Calculated properties

HISS gives an atomically thin sheet of H2P2ZrO6 in P-3 (1L) a calculated band gap of 7.60 eV.
GGA-PBEsol gives the (100) HfCoGe2 surface in P4/nmm (11.3 Å thick film) a calculated band gap of 0.00 eV.